Calculated properties

polar orthorhombic (Pca21) HfO<sub>2</sub> with Y on 12.5% of the cation sites and compensating vacancies on 3.12% of the O sites, (001) film, ε<sub>xx</sub> = ε<sub>yy</sub> = 0%, single SQS cell (Hf<sub>28</sub>Y<sub>4</sub>O<sub>62</sub>) | r2SCAN+rVV10 | mean anion polar displacement (fluorite reference): 0.242 angstrom
zincblende Si<sub>0.5</sub>Ge<sub>0.5</sub>, missing Si atom next to C on the Si site (VSi–CSi), an ordered alloy, charge +1, Cs symmetry, local vibrational mode: the 3rd highest of 3 | r2SCAN (remark: the cell may be too small; may depend on the cell's size and k-points) | kinetic energy distribution (KED) fraction for the C atom in the defect: 0.91 | fraction of the mode's kinetic energy on a Ge atom 2.13 Å from the defect's C atom: 0.03 | angle between ⟨111⟩ and the displacement of the defect C atom: 6 deg